{"formula": "ordered Hg0.5Zn0.5SnO3", "sg": "R3", "case": "+2.4% biaxial strain in the (0001) plane, other dimensions held", "xc": "optB88-vdW", "remark": "doubtful: the gap is so narrow that the bands may be inverted", "mean electron mass [electron masses]": 0.09}
{"formula": "ordered Sn0.5Ge0.5Si2N4", "sg": "Pm", "case": "+3% biaxial strain in the (001) plane, other dimensions held", "xc": "DFT (PBE)", "mean electron mass [electron masses]": 0.35}
{"formula": "Ga2LiPd", "sg": "Fm-3m", "case": "at 5 GPa", "xc": "rev-vdW-DF2", "density of states within about 0.2 eV of the Fermi level [states/eV per atom]": 0.228, "mean Fermi velocity [10⁵ m/s]": 10.59, "shear modulus (Hill average) [GPa]": 32.90, "Young's modulus (Hill average) [GPa]": 89.95, "elastic constant C11 [GPa]": 124.0, "elastic constant C12 [GPa]": 107.0}
{"formula": "AsBeLi", "sg": "P4/nmm", "case": "+1% uniaxial strain along [100]", "xc": "PET-OMat-S (machine-learned potential)", "remark": "without LO-TO splitting", "top optical phonon [cm⁻¹]": 550}